{"compound": "SnC7", "space_group": "P-43m", "method": "HSE06", "remark": "doubtful: it includes the strain energy of another functional's geometry", "mixing energy relative to C and Sn in the Fd3̄m structure [meV atom⁻¹]": 1386}
{"compound": "zinc-blende SnC", "method": "LDA", "mixing energy relative to C and Sn in the Fd3̄m structure [meV atom⁻¹]": 762.6}